C$_{12}$H$_{10}$F$_{13}$IN$_{2}$S (space group #2) by r2SCAN+rVV10 => electrons per atom (filled shells, C 2p) 2.2, band centre from the valence band top (filled shells, C 2p) -6.92 eV, electrons per atom (filled shells, H 1s) 0.6, band centre from the valence band top (filled shells, H 1s) -6.46 eV, electrons per atom (filled shells, N 2p) 3.2, band centre from the valence band top (filled shells, N 2p) -6.75 eV
W$_{2}$Fe$_{3}$Ir$_{4}$ (space group #12) by r²SCAN => electrons per atom (filled shells, W 5d) 4.9, band centre from the Fermi level (filled shells, W 5d) -3.46 eV, electrons per atom (filled shells, Fe 3d) 6.6, band centre from the Fermi level (filled shells, Fe 3d) -3.02 eV, electrons per atom (filled shells, Ir 5d) 7.9, band centre from the Fermi level (filled shells, Ir 5d) -3.67 eV
CdZn$_{2}$(PO$_{4}$)$_{2}$ (space group #2) by r²SCAN => electrons per atom (filled shells, O 2p) 5.2, band centre from the valence band top (filled shells, O 2p) -3.13 eV
β-BiB3O6 (space group P21/c) by r²SCAN => electrons per atom (filled shells, O 2p) 4.9, band centre from the valence band top (filled shells, O 2p) -3.31 eV